DFT results

crystal	symmetry	case	functional	result
La(CN2)Cl	P21/m, monoclinic	-	r2SCAN+rVV10	separation between the STH level and the top of the valence band 1.07 eV; self-trapping energy EST of a hole 0.41 eV
CuMgInTe3	C2221, orthorhombic	element: In	r2SCAN, with a core hole	average In 3d5/2 binding energy (core-hole method) 444.53 eV; ΔEB of In 3d5/2 (max − min over sites) 0.00 eV
Mg3Pt3Zn2	P63/mcm	-	DFT (r2SCAN)	ΔEf -0.66 eV per atom
Fe2Ga	Pnma, orthorhombic	-	DFT (r2SCAN)	lowest antisite pair formation energy 0.66 eV
Fe7Ni	Im-3m, cubic	-	DFT (r2SCAN)	highest magnetic moment on any atom 2.88 μB; spontaneous magnetization 2.47 T; absolute value of the spin polarization at EF 14 %; ferromagnetic stabilization energy relative to the lowest competing magnetic order 180 meV per magnetic atom
B27 YCu	-	(0 0 1) surface plane	DFT (r2SCAN)	work function 3.14 eV
V11Ga8AlC4	C2, monoclinic	nonmagnetic calculation	DFT (r2SCAN)	atomic volume 12.1 A^3/atom
Hg2Nb2O7	Fd-3m	-	hybrid DFT (HSE06)	atomic volume 13.0 A^3/atom
Sc4O5	I4/m, tetragonal	(0 0 1) surface plane	DFT (r2SCAN)	r²SCAN adsorption energy E_ads of molecularly adsorbed H2 -0.11 eV
TiCuSi	Pnma	(210) surface	RPBE	nitrogen adsorption energy calculated with the RPBE functional -1.24 eV
Li2Tl2SnTe4	Ibam, orthorhombic	-	r2SCAN+rVV10	bulk modulus 20 GPa
Ce3TlO	Pm-3m, cubic	(2 1 0) surface plane	r2SCAN+rVV10	surface energy γ 1.28 J/m²